{"compound": "Al2GaBP4", "space_group": "P3m1", "method": "SevenNet-l3i5 (machine-learned potential)", "formation energy per atom [eV atom⁻¹]": -0.33}
{"compound": "InNb4B2P", "space_group": "P-6m2", "method": "HSE06", "remark": "doubtful: it includes the strain energy of another functional's geometry", "formation energy per atom [eV atom⁻¹]": -0.77}
{"compound": "SnAu2Sr3", "space_group": "P4/mmm", "method": "PET-OMat-S (machine-learned potential)", "formation energy per atom [eV atom⁻¹]": -0.70}
{"compound": "CuPSe", "space_group": "Pnma", "method": "PBEsol", "formation energy per atom [eV atom⁻¹]": -0.14}
{"compound": "FePdNi", "space_group": "I4mm", "method": "PET-OMat-S (machine-learned potential)", "formation energy per atom [eV atom⁻¹]": -0.05}
{"compound": "Au2Sr2Ba2O", "space_group": "I4/mmm", "method": "TM", "remark": "doubtful: it includes the strain energy of another functional's geometry", "formation energy per atom [eV atom⁻¹]": -0.99}
{"compound": "GaZn8Ag2", "space_group": "C2/m", "method": "PBEsol", "formation energy per atom [eV atom⁻¹]": 0.00}
{"compound": "MoWSe2Te2", "space_group": "C2/m", "method": "r2SCAN+D3(BJ)", "formation energy per atom [eV atom⁻¹]": -0.41}
{"compound": "Y5Cu4Al", "space_group": "P4/mmm", "method": "HSE06", "remark": "doubtful: it includes the strain energy of another functional's geometry", "formation energy per atom [eV atom⁻¹]": -0.30}
{"compound": "AlAg2BSe4", "space_group": "I-4", "method": "r2SCAN", "remark": "doubtful: it includes the strain energy of another functional's geometry", "formation energy per atom [eV atom⁻¹]": -0.41}
{"compound": "Ti6CoCu", "space_group": "I4/mmm", "method": "HSE06", "remark": "doubtful: it includes the strain energy of another functional's geometry", "formation energy per atom [eV atom⁻¹]": -0.02}
{"compound": "Ge9C", "space_group": "R3m", "method": "HSE06", "remark": "doubtful: it includes the strain energy of another functional's geometry", "formation energy per atom [eV atom⁻¹]": 0.30}
{"compound": "AuNiPd2", "space_group": "R-3m", "method": "MACE-MPA-0 (machine-learned potential)", "formation energy per atom [eV atom⁻¹]": 0.04}
{"compound": "In2Al3As2Sb3", "space_group": "Cm", "method": "r2SCAN", "formation energy per atom [eV atom⁻¹]": -0.34}
{"compound": "Zn2MgN2", "space_group": "P-3m1", "method": "r2SCAN", "formation energy per atom [eV atom⁻¹]": -0.32}
{"compound": "HfVO4", "space_group": "P21/c", "method": "vdW-DF", "remark": "doubtful: it includes the strain energy of another functional's geometry", "formation energy per atom [eV atom⁻¹]": -3.06}
{"compound": "Bi7Hf4Sb", "space_group": "I-42m", "method": "r2SCAN", "formation energy per atom [eV atom⁻¹]": -0.11}
{"compound": "Ga2Ca5N4", "space_group": "Cmce", "method": "PET-MAD-S 1.6+D3(BJ) (machine-learned potential)", "formation energy per atom [eV atom⁻¹]": -1.01}
{"compound": "AlHf6N", "space_group": "R-3", "method": "mBEEF", "remark": "doubtful: it includes the strain energy of another functional's geometry", "formation energy per atom [eV atom⁻¹]": -0.54}
{"compound": "MgAl2Se4", "space_group": "R-3m", "system": "sheet, 1 layer", "method": "rVV10", "formation energy per atom [eV atom⁻¹]": -0.93}
{"compound": "NbZr3Se8", "space_group": "R-3m", "method": "rev-vdW-DF2", "formation energy per atom [eV atom⁻¹]": -1.20}
{"compound": "AgCs2As", "space_group": "Cmcm", "method": "r2SCAN", "formation energy per atom [eV atom⁻¹]": -0.49}
{"compound": "GaY6As2", "space_group": "P-62m", "method": "r2SCAN", "formation energy per atom [eV atom⁻¹]": -0.88}
{"compound": "Y4MnRe5Ni2Si8", "space_group": "I-42m", "method": "vdW-DF2", "remark": "doubtful: it includes the strain energy of another functional's geometry", "formation energy per atom [eV atom⁻¹]": -0.39}